{"compound": "Rh₃PdB₂", "space_group": "Pm", "method": "r2SCAN", "V_zz(Pd) [×10²¹ V/m²]": -4.15, "EFG asymmetry parameter η at the Pd site": 0.49, "absolute value of eQV_zz/h at the palladium nucleus [MHz]": 66.2, "highest Pd NQR frequency [MHz]": 19.0}
{"compound": "Ni₃(P₂O₇)₂", "space_group": "P2₁/c", "method": "r2SCAN+U", "average atomic basin volume of nickel from Bader analysis [Å³]": 8.3, "average atomic basin volume of phosphorus from Bader analysis [Å³]": 2.8, "average atomic basin volume of oxygen from Bader analysis [Å³]": 14.0}
{"compound": "C₁₅H₁₄O₃", "space_group": "Pc", "method": "r2SCAN+rVV10", "ΔE_hull [meV atom⁻¹]": 237, "crystal binding energy relative to isolated atoms [eV/atom]": 5.05, "crystallographic density D_x [g/cm3]": 1.44}
{"compound": "NaBiCu₂F₈", "space_group": "I422", "method": "r2SCAN shifted to the HSE06 gap", "E_onset (direct absorption, α = 1/μm) [eV]": 5.06, "theoretical absorption threshold measured from the band-gap energy [eV]": 0.19, "E_onset (direct absorption, α = 10/μm) [eV]": 5.15, "direct contribution to the absorption coefficient at 589 nm [per μm]": 0.00, "ideal solar conversion efficiency of a 0.5 micron thick PV cell without phonon-assisted absorption [%]": 0.0}
{"compound": "Fe₄Pd₅Pt₂", "space_group": "C2/m", "method": "r2SCAN", "cell volume per atom [A^3/atom]": 14}
{"compound": "Cs₂ZnI₄ (cesium tetraiodozincate)", "space_group": "Pnma", "method": "HSE06", "theoretical lowest direct bandgap [eV]": 4.37, "theoretical energy gap including spin-orbit interaction [eV]": 4.10, "theoretical SOC-corrected minimum direct gap [eV]": 4.10}
{"compound": "ScNi₂Ag", "space_group": "P4/mmm", "method": "r2SCAN", "imaginary part of the interband dielectric function at 3 eV": 19, "imaginary part of the interband dielectric function at 5 eV": 4.7}
{"compound": "Ba₂SrGe₂", "space_group": "Immm", "method": "r2SCAN", "closest Ge–Ge contact distance [Å]": 2.75, "NN Sr–Ge separation [Å]": 3.31, "NN Ba–Ge separation [Å]": 3.45}